Calculated properties

Within r2SCAN, an O atom (bonded to 2 In and 1 Ga; 3.24 Å from the defect) at interstitial H (charge -1; as a hydroxyl; nearest metals Zn at 2.6 Å, In at 2.7 Å, Ga at 2.7 Å, Zn at 2.8 Å and Ga at 2.9 Å) in low-density non-crystalline InGaZnO$_4$ (mass density 4.75 g/cm³) (remark: such values missed their lab check; a learned potential made the glass; metals trap two of the electrons, and in HSE06 such forms are almost never as stable as charge +1; includes a lasting rearrangement of the glass) is found to have a ¹⁷O QCC (C_Q) of 4.58 MHz and a quadrupole asymmetry parameter η of 0.62.